Simulation summary

| Formula | Space group | Case | Theory | Remark | Result |
|---|---|---|---|---|---|
| FePt3 | P4/mmm | +1.5% biaxial strain in the (001) plane, other dimensions held | EAM (force field) | - | strain energy Es 11.32 meV per atom; ⟨σ∥⟩ (tension positive) 8.460 GPa |
| molybdenum diselenide (MoSe2) | - | two-dimensional crystal, +1.2% in-plane uniaxial strain perpendicular to the shortest lattice vector | PBEsol | - | E_vac − E_CBM 3.85 eV |
| MoNbS3 | P2_1/m | [001], [010] shear strain component = +0.75% | GFN1-xTB (tight binding) | - | electronic density of states near the Fermi level (within about 0.2 eV) 0.409 states/eV per atom; strain energy Es 0.110 meV per atom; shearing stress 0.294 GPa |
| Ge3Si | P21/m | - | PET-OMAD-S (machine-learned potential) | - | formation energy from the elements 0.01 eV per atom |
| indium arsenate (InAsO4) | P3_121 | - | MACE-MPA-0 (machine-learned potential) | - | isotropic shear modulus μ (Hill approximation) 12.66 GPa; Young's modulus E in the Hill approximation 31.19 GPa; stiffness matrix element C11 30.39 GPa; stiffness matrix element C12 10.46 GPa; stiffness matrix element C13 12.14 GPa; stiffness matrix element C33 49.25 GPa |
| SnZnCdO4 | Pmma | - | PBE | - | formation energy from the elements -1.41 eV per atom |
| ZnMg2O3 | P-3m1 | +1% uniaxial deformation along [0001] | rigid-ion Morse (force field) | without LO-TO splitting | ω_max(Γ) 707 1/cm |
| double perovskite Pb2MgTeO6 | Fm-3m | - | TPSS | - | formation energy from the elements -1.55 eV per atom |
| SnCuAg2 | P3m1 | - | MACE-MPA-0 (machine-learned potential) | - | lowest optical-branch frequency at the BZ center (negative for an imaginary mode) 49.98 1/cm |
| Ni2HfSb | P6_3/mmc | biaxially strained by -1.5% in the (11-20) plane | MACE-MPA-0 (machine-learned potential) | - | strain energy Es 5.232 meV per atom; ⟨σ∥⟩ (tension positive) -3.623 GPa |
| Sn2CGe | Pmn2_1 | - | PBEsol | - | ρ 6.256 g/cc; average nearest-neighbor distance 2.298 Å; length of lattice vector a 3.883 Å; lattice parameter b 7.996 Å; length of lattice vector c 5.506 Å; average distance from the Sn site to the atoms in its nearest-neighbour shell 2.242 Å |
| CoCuGeO4 | Imma | - | r2SCAN | - | largest local magnetic moment (spin contribution) 2.820 μB |
| Co8Ge5Si3 | R3 | pressure: 6 GPa | LAK | - | electronic density of states near the Fermi level (within about 0.4 eV) 0.391 states/eV per atom |
| Si3C2Ge | Cmc21 | at 4 GPa | PBEsol | - | longest C bond length in the first coordination shell 1.931 Å; ΔV/V -2.796 % |
| SrAgAs | P4_2/mmc | - | LDA | - | CBM effective mass 0.15 mₑ |
| W3S5Se | Cm | +3% biaxial strain in the (001) plane, other dimensions held | PBE+D3(BJ) | - | lowest optical-branch frequency at the BZ center (negative for an imaginary mode) 122.2 1/cm |